Computed values

baddeleyite-type hafnium(IV) oxide, F–S complex ($\mathrm{F_{O}}$–$\mathrm{S_{O}}$), charge 0, spin 1/2, on the O site with 3 Hf at a mean 2.08 Å and the O site with 3 Hf at a mean 2.08 Å, about C1 symmetry, nucleus: Hf with 6 O at 2.03 to 2.32 Å and 1 S at 2.40 Å, 4.45 Å from the atom with the most spin by r2SCAN on HSE06 geometries (remark: this charge is never the stable one) → net unpaired spin inside the atomic Voronoi polyhedron 0.006 electrons